GGA-PBE gives the (100) surface of lanthanum copper germanide (LaCu2Ge2) (I4/mmm) (6.3 Å thick film) an E_vac − EF of 3.73 eV.

GGA-PBE gives the (110) surface of NiH (Fm-3m) (21.1 Å film) an E_vac − EF of 4.46 eV.

revPBE predicts that the (101) surface of L10 NiPt (P4/mmm) (17.4 Å film) has an E_vac − EF of 5.13 eV.

GGA-PBEsol gives the (10-10) surface of hexagonal NiSb (6.8 Å thick film) an E_vac − EF of 4.69 eV.

revPBE predicts that the (11-20) surface of CoLuSeTe (P3m1) (7.5 Å thick film) has an E_vac − EF of 3.45 eV.

r²SCAN predicts that a sheet of NbS2 has an E_vac − EF of 5.49 eV.

r²SCAN+rVV10 predicts that the (101) surface of La2Pd2Cd (P4/mbm) (7.0 Å film) has an E_vac − EF of 3.01 eV.

GGA-PBE gives the (010) surface of ytterbium bismuth antimonide (YbBiSb) (Amm2) (6.9 Å thick film) an E_vac − EF of 3.82 eV.

rev-vdW-DF2 predicts that the (100) surface of FeB-type TiSi (Pnma) (16.3 Å film) has an E_vac − EF of 3.25 eV.

GGA-PBE predicts that the (10-10) surface of NaHg2 intermetallic (P6/mmm) (13.4 Å thick film) has an E_vac − EF of 3.79 eV.

LDA gives the (10-10) surface of zirconium nitride (ZrN) (P63/mmc) (11.0 Å thick film) an E_vac − EF of 3.84 eV. In the lab, ZrN (Fm-3m) shows a work function of 3.9 eV.

GGA-PBEsol gives the (001) surface of MnP-type NiSi (11.1 Å thick film) an E_vac − EF of 4.50 eV. When NiSi (Pnma) is measured, the work function is 4.84 eV.

GGA-PBEsol predicts that the (010) surface of C54 Ge2Ti (Fddd) (10.7 Å thick film) has an E_vac − EF of 4.62 eV.

r²SCAN gives a (110)-oriented film of ScRu intermetallic (slab thickness of about 9 Å) an E_vac − EF of 3.95 eV.

LDA gives a (010)-oriented film of indium antimonide (InSb) (≈9 Å thick, Sb → P substitution at the outermost Sb sites) an E_vac − EF of 4.56 eV.

GGA-PBEsol gives the (010) surface of PdNiSi2 (Pmc21) (11.9 Å film) an E_vac − EF of 4.25 eV.